First-principles data

With r2SCAN, we obtain for aluminum impurity at the (11-21)[1-100] symmetric tilt boundary in hexagonal close-packed ruthenium (most stable site, one solute atom per 0.84 nm²) a distance between the aluminum solute and its closest ruthenium neighbor of 2.52 Å, an Al solute charge from Bader analysis of 2.03 e and a Voronoi cell volume of the Al solute of 13.9 Å³.